cubic ordered Mo0.75W0.25O2 (space group Pm-3m, no. 221) / hybrid DFT (HSE06) (remark: doubtful: the cells may be in different spin or electronic states, so their differences needn't come from the stated change) / maximum zone-centre vibrational frequency of the computational cell 719.4 cm⁻¹
layered hexagonal MgMoN2, at 6 GPa / DFT-PBEsol / C33 571.7 GPa / C44 197.9 GPa / VRH Poisson's ratio 0.205 / v_L (polycrystal) 9.321 km/s / polycrystalline transverse sound velocity 5.675 km/s / θ_D from elastic constants 885.8 K